Computed values

YWN3 [Ama2, orthorhombic] by DFT (PBEsol) => calculated minimum direct band gap 1.620 eV
Mg4LaY [F-43m, cubic], -3% biaxial strain in the (110) plane by MS-PBEl => mean atomic volume 26.5 Å³/atom
Cs2YbCl4 [I4/mmm, tetragonal], at 4.5 GPa by DFT (LDA) => lowest optical phonon frequency at Γ (imaginary shown as negative) 49.12 cm-1
HgZnCdSe3 [Cc, monoclinic], +2% uniaxial strain along [010] by DFT (PBEsol) (remark: without LO-TO splitting) => highest phonon wavenumber at q = 0 (without LO–TO splitting) 207 cm-1
SrCu2Te2 [I4/mmm, tetragonal], +1.2% uniaxial strain along [100] by DFT (r2SCAN) => mean atomic volume 24.6 Å³/atom
Rb2HfF6 [Fm-3m] by hybrid DFT (HSE06) (remark: doubtful: two programs disagree under PBEsol) => average F-site bond length (first coordination sphere) 1.986 Å
Hf5Cu [P4/mmm, tetragonal] by DFT (PBEsol) => lowest optical phonon frequency at Γ (imaginary shown as negative) 50.90 cm-1
Ba2SrCdS4 [Cmmm] by GW (G0W0@r²SCAN) => calculated minimum direct band gap 2.642 eV
IrAgZn4Si2 [P-6m2, hexagonal] by HSEsol => calculated band gap 0.00 eV
Cs2HgClBr3 [Immm, orthorhombic], +1% biaxial strain in the (100) plane, other dimensions held by DFT (PBEsol) (remark: without LO-TO splitting) => highest phonon wavenumber at q = 0 (without LO–TO splitting) 184 cm-1
IrCu2Al3 [Cmmm] by vdW-DF3-opt2 => formation energy -0.46 eV/atom
CuHfAs2 [R-3m] by DFT (r2SCAN) => formation energy -0.36 eV/atom